Computed values

| compound | case | method | monoclinic angle [degrees] | volume per cation site [Å³] |
|---|---|---|---|---|
| monoclinic (P21/c) HfO2 with Y on 3.12% of the cation sites and P on 3.12% of the cation sites | stress-free, one quasi-random Hf30YPO64 cell | r²SCAN+rVV10 | 99.1 | 34.76 |
| monoclinic P21/c HfO2 co-doped with Sc (6.25%) and Mo (3.12%) on the cation sublattice | 0 GPa, Hf29Sc2MoO64 quasirandom supercell, single configuration | r²SCAN+rVV10 | 99.3 | 34.10 |